Calculated properties

hexagonal HfAu2Al (10-10) (#194) (11.4 Å film) was studied in r2SCAN meta-GGA, where its surface energy per unit area equals 1.8 J/m^2.